Simulation summary

Compound, System, Method, Remark, log10 of the high-pressure-limit rate constant (cm³ molecule⁻¹ s⁻¹) at 100 °C, log10 of the high-pressure-limit rate constant (cm³ molecule⁻¹ s⁻¹) at 200 °C, log10 of the high-pressure-limit rate constant (cm³ molecule⁻¹ s⁻¹) at 300 °C, log10 of the high-pressure-limit rate constant (cm³ molecule⁻¹ s⁻¹) at 400 °C
the gas-phase reaction Ru(dmbd)(CO)2 + SiH3NHSiH3 → RuH(N(SiH3)2)(dmbd)(CO)2, "second reactant: a molecular model of an imide bridge; surface modeled: silicon nitride; dmbd: 2,3-dimethylbutadiene", transition-state theory with Eckart tunneling on ωB97M-V//ωB97X-D3(BJ), not checked against measurements, -24.0, -22.5, -21.4, -20.6
ligand redistribution HfF4(g) + SiH2Cl2(g) → HfHF3(g) + SiHCl2F(g), -, transition-state theory with Eckart tunneling on r2SCAN-D4//ωB97X-D3(BJ), not checked against measurements, -23.9, -22.0, -20.7, -19.8